First-principles data

Compound  Case  Method  Remark  q_Bader(attacked Sn) [e]  QTAIM charge of the leaving O atom [e]  Atoms-in-molecules (AIM) net charge of the molecule's fluorine [e]  net atomic charge of the transferred H from Bader analysis [e]
non-crystalline ZnSnO3  reaction Sn-O + HF → Sn-F + H-O of one molecule with one Sn-O bond, pre-reaction complex at one 2.05 Å bond chosen for its low TS energy, attacked Sn coordinated by 6 O, leaving O by 3 Sn at 109° and 144° to that bond  r²SCAN+rVV10  a learned potential made the glass  2.56  -1.28  -0.81  0.73